We ran rev-vdW-DF2 on solid W(C16H20)(Me)2 (C16H20 has SMILES CC(C)(c1ccc[cH-]1)C(C)(C)c1ccc[cH-]1) (P21/c molecular crystal with 4 formula units in the primitive unit cell) (remark: this method missed its lab check on differences between like compounds; this functional's sublimation energies depend on the pseudopotentials) and found that its magnitude of the static lattice energy (vibrations neglected) is 119.2 kJ mol⁻¹, its enthalpy of sublimation at 298 K, estimated as the static sublimation energy minus 2RT is 114.2 kJ mol⁻¹, its crystal dissociation energy into unrelaxed monomers is 121.4 kJ mol⁻¹ and its molecular relaxation energy (gas-phase minimum minus isolated molecule at its crystal geometry) is -2.2 kJ mol⁻¹.
We ran r2SCAN-D4//rev-vdW-DF2 on solid Rh(C15H23Si2)(cod) (C15H23Si2 has SMILES C[Si](C)(C)c1cc([Si](C)(C)C)[c-]2ccccc12) (molecular crystal, space group P21/c, 4 formula units per primitive cell, hypothetical packing copied from the Co analogue) (remark: the same calculation in rev-vdW-DF2 missed its lab check on differences between like compounds) and found that its magnitude of the static lattice energy (vibrations neglected) is 112.9 kJ mol⁻¹, its enthalpy of sublimation at 298 K, estimated as the static sublimation energy minus 2RT is 107.9 kJ mol⁻¹ and its static sublimation energy (D4 dispersion term only) is 95.3 kJ mol⁻¹.
When the sublimation 1/2 Mg2(thd)2(dmamp)2(s) → MgC17H33NO3(g) (molecular crystal, space group P-1, 1 formula unit per primitive cell) is calculated with rev-vdW-DF2 (remark: this method missed its lab check on differences between like compounds; this functional's sublimation energies depend on the pseudopotentials), the magnitude of the static lattice energy (vibrations neglected) is 206.4 kJ mol⁻¹ and the enthalpy of sublimation at 298 K, estimated as the static sublimation energy minus 2RT is 201.5 kJ mol⁻¹.
When solid Ti(C9H13)(C5H5)Cl2 (C9H13 has SMILES CCCCc1ccc[cH-]1) (molecular crystal, space group Pna21, 4 formula units per primitive cell, hypothetical packing copied from the Zr analogue) is calculated with rev-vdW-DF2 (remark: this method missed its lab check on differences between like compounds; this functional's sublimation energies depend on the pseudopotentials), the magnitude of the static lattice energy (vibrations neglected) is 135.0 kJ mol⁻¹, the enthalpy of sublimation at 298 K, estimated as the static sublimation energy minus 2RT is 130.1 kJ mol⁻¹, the crystal dissociation energy into unrelaxed monomers is 140.3 kJ mol⁻¹ and the molecular relaxation energy (gas-phase minimum minus isolated molecule at its crystal geometry) is -5.3 kJ mol⁻¹.
We ran PBE0-D4//rev-vdW-DF2 on W(C6H6)2 in the solid state (molecular crystal, space group Pa-3, 4 formula units per primitive cell, hypothetical packing copied from the Cr analogue) (remark: the same calculation in rev-vdW-DF2 missed its lab check on differences between like compounds; the crystal wasn't fully relaxed) and found that its magnitude of the static lattice energy (vibrations neglected) is 89.8 kJ mol⁻¹, its sublimation enthalpy ΔH_sub at 298 K is 84.8 kJ mol⁻¹ and its static sublimation energy (D4 dispersion term only) is 102.5 kJ mol⁻¹.
We ran rev-vdW-DF2 on solid Hf(hmds)(C5H5)Cl2 (hypothetical molecular crystal isostructural with its titanium counterpart, space group P-1, 2 formula units per primitive cell) (remark: this method missed its lab check on differences between like compounds; this functional's sublimation energies depend on the pseudopotentials) and found that its magnitude of the static lattice energy (vibrations neglected) is 121.7 kJ mol⁻¹, its enthalpy of sublimation at 298 K, estimated as the static sublimation energy minus 2RT is 116.7 kJ mol⁻¹, its crystal dissociation energy into unrelaxed monomers is 126.1 kJ mol⁻¹ and its molecular relaxation energy (gas-phase minimum minus isolated molecule at its crystal geometry) is -4.5 kJ mol⁻¹.
We ran r2SCAN-D4//rev-vdW-DF2 on solid Ru(C5Me5)(C6H9O) (C6H9O has SMILES C=C(C)C=C(C)[O-]) (molecular P212121 phase with a 4-formula-unit primitive cell) (remark: the same calculation in rev-vdW-DF2 missed its lab check on differences between like compounds) and found that its magnitude of the static lattice energy (vibrations neglected) is 103.4 kJ mol⁻¹, its enthalpy of sublimation at 298 K, estimated as the static sublimation energy minus 2RT is 98.4 kJ mol⁻¹ and its static sublimation energy (D4 dispersion term only) is 64.9 kJ mol⁻¹.
When solid Ag(C10H10F7O2)(PEt3) (C10H10F7O2 has SMILES CC(C)(C)C(=O)C=C([O-])C(F)(F)C(F)(F)C(F)(F)F) (molecular crystal, space group Pbcn, 8 formula units per primitive cell) is calculated with PBE0-D4//rev-vdW-DF2 (remark: the same calculation in rev-vdW-DF2 missed its lab check on differences between like compounds), the magnitude of the static lattice energy (vibrations neglected) is 125.2 kJ mol⁻¹, the sublimation enthalpy ΔH_sub at 298 K is 121.6 kJ mol⁻¹ and the static sublimation energy (D4 dispersion term only) is 130.4 kJ mol⁻¹.
When solid Ru(C10H14)(C10H8) (C10H14 has SMILES CC1=CCC2C=CCC1C2, C10H8 has SMILES c1ccc2ccccc2c1) (P21/c molecular crystal with 4 formula units in the primitive unit cell) is calculated with r2SCAN-D4//rev-vdW-DF2 (remark: the same calculation in rev-vdW-DF2 missed its lab check on differences between like compounds), the magnitude of the static lattice energy (vibrations neglected) is 116.9 kJ mol⁻¹, the enthalpy of sublimation at 298 K, estimated as the static sublimation energy minus 2RT is 111.9 kJ mol⁻¹ and the static sublimation energy (D4 dispersion term only) is 80.6 kJ mol⁻¹.
When solid Hf(C8H14NO2)2(OtBu)2 (C8H14NO2 has SMILES CC1(C)COC(C(C)(C)[O-])=N1) (P21/c molecular crystal with 4 formula units in the primitive unit cell) is calculated with PBE0-D4//rev-vdW-DF2 (remark: the same calculation in rev-vdW-DF2 missed its lab check on differences between like compounds), the magnitude of the static lattice energy (vibrations neglected) is 113.2 kJ mol⁻¹, the enthalpy of sublimation at 298 K, estimated as the static sublimation energy minus 2RT is 108.2 kJ mol⁻¹ and the static sublimation energy (D4 dispersion term only) is 129.3 kJ mol⁻¹.
When solid SiF4 (molecular crystal, space group I-43m, 1 formula unit per primitive cell, hypothetical packing copied from the Ge analogue) is calculated with PBE0-D4//rev-vdW-DF2 (remark: the same calculation in rev-vdW-DF2 missed its lab check on differences between like compounds), the magnitude of the static lattice energy (vibrations neglected) is 39.0 kJ mol⁻¹, the sublimation enthalpy ΔH_sub at 298 K is 34.1 kJ mol⁻¹ and the static sublimation energy (D4 dispersion term only) is 30.3 kJ mol⁻¹.
We ran r2SCAN+rVV10//rev-vdW-DF2 on the sublimation Al2(C5H9O2)2(C4H9)4(s) → Al2(C5H9O2)2(C4H9)4(g) (C5H9O2 has SMILES [O-]CC1CCCO1, C4H9 has SMILES [CH2-]C(C)C) (molecular crystal, space group P-1, 1 formula unit per primitive cell) (remark: the same calculation in rev-vdW-DF2 missed its lab check on differences between like compounds) and found that its magnitude of the static lattice energy (vibrations neglected) is 189.2 kJ mol⁻¹ and its enthalpy of sublimation at 298 K, estimated as the static sublimation energy minus 2RT is 184.2 kJ mol⁻¹.
We ran rev-vdW-DF2 on solid Ga2(C4H10N2O2)(Me)4 (C4H10N2O2 has SMILES CN([O-])CCN(C)[O-]) (molecular crystal, space group Pbcn, 4 formula units per primitive cell) (remark: this method missed its lab check on differences between like compounds; this functional's sublimation energies depend on the pseudopotentials) and found that its magnitude of the static lattice energy (vibrations neglected) is 106.3 kJ mol⁻¹, its enthalpy of sublimation at 298 K, estimated as the static sublimation energy minus 2RT is 101.4 kJ mol⁻¹, its crystal dissociation energy into unrelaxed monomers is 109.6 kJ mol⁻¹ and its molecular relaxation energy (gas-phase minimum minus isolated molecule at its crystal geometry) is -3.2 kJ mol⁻¹.
When solid C8H22Cl2N2Si3 (SMILES C[Si](C)(C)N1CCN([Si](C)(C)C)[Si]1(Cl)Cl) (molecular crystal, space group Pbcn, 4 formula units per primitive cell) is calculated with r2SCAN-D4//rev-vdW-DF2 (remark: the same calculation in rev-vdW-DF2 missed its lab check on differences between like compounds), the magnitude of the static lattice energy (vibrations neglected) is 96.4 kJ mol⁻¹, the enthalpy of sublimation at 298 K, estimated as the static sublimation energy minus 2RT is 91.4 kJ mol⁻¹ and the static sublimation energy (D4 dispersion term only) is 65.3 kJ mol⁻¹.
We ran PBE0-D4//rev-vdW-DF2 on Mo2(O2CCF3)4(s) → Mo2(O2CCF3)4(g) (molecular crystal, sp. gr. P-1, Z(primitive) = 1) (remark: the same calculation in rev-vdW-DF2 missed its lab check on differences between like compounds) and found that its magnitude of the static lattice energy (vibrations neglected) is 124.7 kJ mol⁻¹, its sublimation enthalpy ΔH_sub at 298 K is 118.2 kJ mol⁻¹ and its static sublimation energy (D4 dispersion term only) is 122.4 kJ mol⁻¹.
We ran PBE0-D4//rev-vdW-DF2 on the sublimation 1/3 Zn3(C6H12NO)3(Me)3(s) → ZnC7H15NO(g) (C6H12NO has SMILES CC([O-])=NC(C)(C)C) (P-1 molecular crystal with 2 formula units in the primitive unit cell) (remark: the same calculation in rev-vdW-DF2 missed its lab check on differences between like compounds) and found that its magnitude of the static lattice energy (vibrations neglected) is 113.9 kJ mol⁻¹ and its enthalpy of sublimation at 298 K, estimated as the static sublimation energy minus 2RT is 108.9 kJ mol⁻¹.
We ran r2SCAN-D4//rev-vdW-DF2 on solid Zn(hfac)2 (molecular crystal, space group C2/c, 4 formula units per primitive cell, an ordered model of a disordered crystal) (remark: the same calculation in rev-vdW-DF2 missed its lab check on differences between like compounds) and found that its magnitude of the static lattice energy (vibrations neglected) is 113.8 kJ mol⁻¹, its sublimation enthalpy ΔH_sub at 298 K is 108.1 kJ mol⁻¹ and its static sublimation energy (D4 dispersion term only) is 63.4 kJ mol⁻¹.
We ran PBE0-D4//rev-vdW-DF2 on solid Ni(tmeda)(C8H4F3O2S)2 (C8H4F3O2S has SMILES O=C(C=C([O-])C(F)(F)F)c1cccs1) (P21/c molecular crystal with 4 formula units in the primitive unit cell) (remark: the same calculation in rev-vdW-DF2 missed its lab check on differences between like compounds) and found that its magnitude of the static lattice energy (vibrations neglected) is 145.4 kJ mol⁻¹, its enthalpy of sublimation at 298 K, estimated as the static sublimation energy minus 2RT is 140.5 kJ mol⁻¹ and its static sublimation energy (D4 dispersion term only) is 147.0 kJ mol⁻¹.
We ran r2SCAN+rVV10//rev-vdW-DF2 on solid Co(C9H15O2)3 (C9H15O2 has SMILES CCCCC(C(C)=O)=C(C)[O-]) (P-1 molecular crystal with 2 formula units in the primitive unit cell) (remark: the same calculation in rev-vdW-DF2 missed its lab check on differences between like compounds) and found that its magnitude of the static lattice energy (vibrations neglected) is 211.8 kJ mol⁻¹ and its sublimation enthalpy ΔH_sub at 298 K is 207.3 kJ mol⁻¹.
We ran PBE0-D4//rev-vdW-DF2 on solid Fe2(CO)6(S2) (molecular crystal, space group P-1, 2 formula units per primitive cell) (remark: the same calculation in rev-vdW-DF2 missed its lab check on differences between like compounds) and found that its magnitude of the static lattice energy (vibrations neglected) is 88.6 kJ mol⁻¹, its sublimation enthalpy ΔH_sub at 298 K is 83.8 kJ mol⁻¹ and its static sublimation energy (D4 dispersion term only) is 99.3 kJ mol⁻¹.
When solid Cu(S2CNMe2)2 (C2/c molecular crystal with 4 formula units in the primitive unit cell) is calculated with r2SCAN-D4//rev-vdW-DF2 (remark: the same calculation in rev-vdW-DF2 missed its lab check on differences between like compounds), the magnitude of the static lattice energy (vibrations neglected) is 147.2 kJ mol⁻¹, the sublimation enthalpy ΔH_sub at 298 K is 142.3 kJ mol⁻¹ and the static sublimation energy (D4 dispersion term only) is 74.8 kJ mol⁻¹.
We ran rev-vdW-DF2 on Mg(C5H5)2 in the solid state (hypothetical molecular crystal isostructural with its iron counterpart, space group P21/c, 2 formula units per primitive cell) (remark: this method missed its lab check on differences between like compounds; this functional's sublimation energies depend on the pseudopotentials) and found that its magnitude of the static lattice energy (vibrations neglected) is 83.3 kJ mol⁻¹, its sublimation enthalpy ΔH_sub at 298 K is 77.1 kJ mol⁻¹, its crystal dissociation energy into unrelaxed monomers is 84.5 kJ mol⁻¹ and its molecular relaxation energy (gas-phase minimum minus isolated molecule at its crystal geometry) is -1.2 kJ mol⁻¹.
We ran r2SCAN-D4//rev-vdW-DF2 on solid Co(C8H7F3NO2)2 (C8H7F3NO2 has SMILES Cc1nc(C=C([O-])C(F)(F)F)oc1C) (P21/c molecular crystal with 4 formula units in the primitive unit cell) (remark: the same calculation in rev-vdW-DF2 missed its lab check on differences between like compounds) and found that its magnitude of the static lattice energy (vibrations neglected) is 134.8 kJ mol⁻¹, its enthalpy of sublimation at 298 K, estimated as the static sublimation energy minus 2RT is 129.9 kJ mol⁻¹ and its static sublimation energy (D4 dispersion term only) is 80.2 kJ mol⁻¹.
When solid Zr(C17H29)(C7H7) (C17H29 has SMILES CC(C)c1c[c-](C(C)C)c(C(C)C)c1C(C)C, C7H7 has SMILES C1=CC=C[CH-]C=C1) (P21/c molecular crystal with 4 formula units in the primitive unit cell) is calculated with rev-vdW-DF2 (remark: this method missed its lab check on differences between like compounds; this functional's sublimation energies depend on the pseudopotentials), the magnitude of the static lattice energy (vibrations neglected) is 137.4 kJ mol⁻¹, the enthalpy of sublimation at 298 K, estimated as the static sublimation energy minus 2RT is 132.4 kJ mol⁻¹, the crystal dissociation energy into unrelaxed monomers is 142.4 kJ mol⁻¹ and the molecular relaxation energy (gas-phase minimum minus isolated molecule at its crystal geometry) is -5.0 kJ mol⁻¹.